DFT results

first activated complex in the wet oxidation of the Si-Ge bond of SiGe cluster SiH2(GeH3)-GeH3 by H2O2 in aqueous solution, 6 further explicit waters, etchant at 1 mol/L, multistep oxidation; at this point: Si-O forms and H transfer; B3LYP-D4/C-PCM; distance between the central Si and the leaving Ge: 2.402 angstrom; imaginary frequency magnitude: 64 cm⁻¹; Si-O distance (forming bond): 2.033 angstrom; forming bond–leaving group bond angle: 85 deg
the first transition state in the aqueous oxidation of the Si-Ge bond of Si(GeH3)(OH)2-GeH3 (a cluster model of SiGe) by H2O2, 4 further explicit waters, etchant at 1 mol/L, multistep oxidation; at this point: Si-O forms and H transfer; B3LYP-D4/C-PCM; distance between the central Si and the leaving Ge: 2.411 angstrom; imaginary frequency magnitude: 507 cm⁻¹; Si-O distance (forming bond): 1.987 angstrom; forming bond–leaving group bond angle: 84 deg